Computed values

monoclinic V6Mo2Mn(010) surface (space group C2/m, #12) (slab thickness = 8.5 Å) was studied in PBEsol, where its γ_surf equals 2.92 J m⁻².

A neutral S monovacancy (site 1 of 8) in a sheet of PtSnNb2S8 (36-atom host supercell) was studied in r2SCAN+SOC, where its N(E) within ~0.4 eV of E_F equals 0.304 states/eV per atom.

Within r2SCAN+rVV10, BaV2F12 (space group P1) is found to have an enthalpy of formation of -3.27 eV atom⁻¹.

orthorhombic FrCuO2(100) surface (space group Cmcm, #63) (slab thickness = 11.0 Å) was studied in r2SCAN+D4, where its γ_surf equals 0.26 J m⁻².